Calculated properties

Ce3EuErN5 in #2 was studied in r²SCAN (remark: 4f moments left out), where its net moment equals 0.85 μB/atom. Within r²SCAN, Sr3Ca2O5 in #166 is found to have a net moment of 0.00 μB/atom. Within r²SCAN+rVV10, CoGaTaS5 in #156 (remark: the magnetic order is undecided) is found to have a net moment of 0.05 μB/atom. Within r²SCAN, Sr2Be3Sc2SiO10 in #160 is found to have a net moment of 0.00 μB/atom. FeP3N6 in P-62c was studied in r²SCAN+rVV10, where its net moment equals 0.38 μB/atom. In2WN4 in #122 was studied in r²SCAN, where its net moment equals 0.00 μB/atom. Within r²SCAN+rVV10, Rh2SiSe5 in R-3m is found to have a net moment of 0.00 μB/atom. Fe3TaSe5 in #4 was studied in r²SCAN+rVV10, where its net moment equals 0.00 μB/atom.